Calculated properties

formula; system; method; remark; result
Hf0.5Zr0.5O2:Y (Pca2₁, 6.25% cation-site substitution, 1.56% of O sites vacant for charge balance); (001) growth plane, +1% biaxial strain, disorder represented by a single quasi-random Hf15Zr15Y2O63 supercell; PBEsol; not checked against measurements; "mean static permittivity (at fixed strain) 25.2; static permittivity normal to the film (at fixed strain) 26.2; mean optical permittivity 5.24; static permittivity along the long axis a (at fixed strain) 21.8; static permittivity along b (at fixed strain) 27.6; static permittivity along the polar axis c (at fixed strain) 26.2"
Si-O bond breaking by H2O in the water-solvated Si(OSiH3)2(OH)-OSiH3 cluster model of SiO2; model with 3 extra explicit waters, reacting associatively in pure water; ωB97M-V/SMD//B3LYP-D4; this method missed its lab check; Gibbs energy of the product complex relative to the separated reactants (25 °C) 25.6 kJ/mol
Mo(CH3C(O)CC(CH3)O)(acac) adsorbed on Mo(110); acac: acetylacetonate; optB88-vdW//rev-vdW-DF2; the same calculation in rev-vdW-DF2 missed its lab check; formation energy (against Mo(s), CH4(g), H2O(g) and H2(g)) 5.34 eV
Ge (germanium); nitrogen on a lattice site, charge state -1, free-carrier scattering neglected, defect concentration 1 × 10²⁰ cm⁻³; HSE06 (partly with r2SCAN force constants) + T-matrix and Boltzmann transport; "the same calculation in r2SCAN missed its lab check on dopants that give free carriers; from a small supercell, whose images affect the defect strongly; the force constants are rough"; "lattice thermal conductivity at 300 K (with only the defect's mass change) 57.4 W/(m K); lattice thermal conductivity at 300 K (with only the defect's force-constant change) 44.9 W/(m K)"
amorphous indium gallium zinc oxide with an atomic ratio of In:Ga:Zn = 3:1:2; "O atom (bonded to 3 In; 3.34 Å from the defect) at an O vacancy (charge 0; the missing O was bonded to 2 In and 1 Ga; nearest metals In at 1.7 Å, In at 1.9 Å, Ga at 2.3 Å, In at 3.3 Å and In at 3.7 Å)"; LAK on r2SCAN geometries; "such values missed their lab check; a learned potential made the glass; it may ionize in a larger cell"; quadrupole coupling C_Q of ¹⁷O 3.69 MHz
HfO2 (Pbcn, SG 60) with calcium at 3.12% of cation sites, charge neutrality being kept by oxygen vacancies at 1.56% of oxygen sites; in-plane lattice fixed to the polar phase's (111) plane at +3% biaxial strain, most stable orientation of this phase, one Hf31CaO63 special quasirandom structure; r2SCAN+rVV10; not checked against measurements; "shortest edge of the pseudocubic cell 5.031 Å; middle edge of the pseudocubic cell 5.193 Å; longest edge of the pseudocubic cell 5.536 Å"
gas-phase dissociation Si(O)MeF → SiOF + CH3; -; PBE0-D3(BJ)//ωB97X-D3(BJ); not checked against measurements; bond dissociation energy at 0 K 3.69 eV
amorphous indium gallium zinc oxide with an atomic ratio of In:Ga:Zn = 4:2:3; "In atom (bonded to 5 O; 3.90 Å from the defect) at an O vacancy holding one H (charge +1; as H on metal; the missing O was bonded to 1 In, 1 Ga and 2 Zn; nearest metals Ga at 1.7 Å, Zn at 2.1 Å, In at 2.5 Å, Zn at 2.8 Å and Zn at 3.5 Å)"; HSE06 on r2SCAN geometries; "such values missed their lab check, which had only other elements; a learned potential made the glass"; quadrupole coupling C_Q of ¹¹⁵In 247 MHz